First-principles data

Crystal, Space group, Theory, Result
CsLiTe, "P-6m2, hexagonal", HSE, formation energy from the elements -1.15 eV per atom
Co8Al3B6, Cmmm, r²SCAN, cell volume per atom 8.9 Å^3/atom
CsRbPb2Br6, "I-42m, tetragonal", DD-r2SCANH with spin-orbit coupling, calculated bandgap energy 2.33 eV
HgBC4N4, "R-3, rhombohedral", "r2SCAN, of the electrons alone, at long wavelengths", refractive index 1.352; birefringence Δn 0.090
KBa3S3Cl, "R3m, rhombohedral", HSE, calculated minimum direct energy gap 2.84 eV
Sc(SCN)S, P4/nmm, r2SCAN+rVV10, formation energy from the elements -0.88 eV per atom
LiCuS, "Cmme, orthorhombic", r2SCAN+D4, calculated density 3.40 g cm⁻³; formation energy ΔE_cp relative to the most competing phases 53 meV/atom
KMg2InCl6, P21/m, HSE06+D3, calculated bandgap energy 4.42 eV
H5O2F, P21212, r2SCAN+rVV10, cell volume per atom 7.2 Å^3/atom
PdBeH, "P4/mmm, tetragonal", r²SCAN, calculated density 7.35 g cm⁻³; formation energy ΔE_cp relative to the most competing phases 373 meV/atom; total DOS at the Fermi energy 0.26 per eV per atom
Sb2O2ICl, C2/m, HSE, calculated bandgap energy 3.11 eV
LiAg3Te4, Pnma, r2SCAN+rVV10, calculated Kane energy at the minimum direct band gap 0.87 eV